Simulation summary

We ran B3LYP on monoclinic Y2Sc2AlIn3N8 (space group P2) (uniaxial [001] strain of +0.75%) and found that its theoretical smallest direct gap is 2.499 eV.
When a sheet of BiSbSeTe2 is calculated with HSE03, the theoretical smallest direct gap is 1.319 eV.
When Zr3GeO8 (space group I-42m) (+1% uniaxial strain along [100], other dimensions held) is calculated with PBE, the theoretical smallest direct gap is 4.088 eV.
When LaYAl2O6 (space group R32) is calculated with WC, the theoretical smallest direct gap is 4.580 eV.
We ran HSE06@PBE on tetragonal HfSnGe2O8 (space group I-4) and found that its theoretical smallest direct gap is 4.208 eV.
We ran HSE06 on monoclinic HfZrSe4 (space group C2/m) (uniaxial [100] strain of -3%) (remark: doubtful: the step to a band edge, which was taken from another method's bands, may not hold here) and found that its theoretical smallest direct gap is 0.683 eV.
When a sheet of WSeS is calculated with LAK, the theoretical smallest direct gap is 1.848 eV.
We ran PBE on monoclinic MgCdZn4O6 (space group Cm) and found that its theoretical smallest direct gap is 0.812 eV.